Crystal	Space group	Theory	Mean atomic volume [Å³ per atom]
GeTaO4	Cc	r2SCAN	11.7